Computed values

| Compound | Symmetry | Case | Theory | Remark | Result | observed |
|---|---|---|---|---|---|---|
| AgTlGeCl₆ | P312 | - | SevenNet-l3i5 (machine-learned potential) | - | bulk modulus 17 GPa | - |
| HfZrTiTe₅S | P1 | - | r²SCAN+D3(BJ) | - | average distance between Te and its 3 nearest neighbours 2.855 angstrom | - |
| ordered Zn₀.₅Hg₀.₅Te | P3m1 | +1.5% isotropic strain within the (112̄0) plane | SevenNet-l3i5 (machine-learned potential) | without LO-TO splitting | maximum zone-center phonon frequency (no LO-TO splitting) 158 1/cm | - |
| A15 Nb₃Si | - | +1% isotropic strain within the (001) plane | r2SCAN | - | density 7.597 g/cm³; avg. NN distance rNN 2.616 angstrom; distance from silicon to the closest atom in its first coordination shell 2.845 angstrom; longest Si–X distance (X = first-shell neighbor) 2.872 angstrom; perpendicular strain ε⊥ along the (001) normal -0.784 % | unstrained Nb3Si (hexagonal): density = 7.8 g/cm³ |
| TaRhPtZn | I4̄m2 | - | optB86b-vdW | - | formation energy from the elements -0.60 eV per atom | - |
| BaCaAg2As2 | P-3m1 | - | optB88-vdW | - | elastic tensor component C44 26.86 GPa; Poisson's ratio (Hill) 0.264; aggregate compressional wave velocity VP 3.890 km/s; vt (polycrystal) 2.205 km/s; θD from the mean sound velocity 247.7 K | - |
| AgPbSeF | P4/nmm | -1.5% isotropic strain within the (001) plane | r2SCAN | - | unit-cell parameter a 4.065 angstrom; cell length c 9.714 angstrom; density 8.543 g/cm³; avg. NN distance rNN 2.660 angstrom; distance from fluorine to the closest atom in its first coordination shell 2.537 angstrom; longest F–X distance (X = first-shell neighbor) 2.537 angstrom | - |
| KScIn₂Br₆ | R3 | - | PBEsol | - | atomic volume 34.8 Å³/atom | - |
| Cs₂AsF₅ | I4mm | - | HSE06 | - | calculated minimum direct band gap 6.086 eV | - |
| PbBrI | R3̄m | at p = 2 GPa | r²SCAN+D3(BJ) | - | calculated minimum direct band gap 2.271 eV | - |
| Ti₃S₄Te₂ | P3m1 | - | HSE06+D3(BJ) | - | minimum optical phonon frequency ω_min at the Γ point (imaginary modes negative) 32.26 1/cm | - |
| BaAgO₄ | P1̄ | - | r2SCAN | doubtful | directional harmonic mean hole mass ⟨1/mh*⟩⁻¹ 3.073 m₀ | - |